Simulation summary

## dried amorphous SiO2, with strained, exposed Si and 1.4 free OH per nm², C atom (bonded to 2 H, O and C) of intact adsorbed EtOH, coverage 0.69 per nm²
HSE06 ΔSCF on r2SCAN+rVV10 geometries results
remark: not checked against measurements; one small patch, and a learned potential made the glass; the surface is metastable, as it has a lower form
core-level C 1s binding-energy shift (relative to C bonded to 2 H, O and C in gaseous EtOH): 1.31 eV